DFT results

At the vdW-DF-C09 level, the tetragonal Fe8Ir (100) surface in I4/mmm (8.5 Å thick layer) shows a vacuum work function of 3.6 eV. According to hybrid DFT (HSE06), the hexagonal NbIrIn (10-10) surface in P-62m (13.3 Å thick layer) has a vacuum work function of 4.4 eV.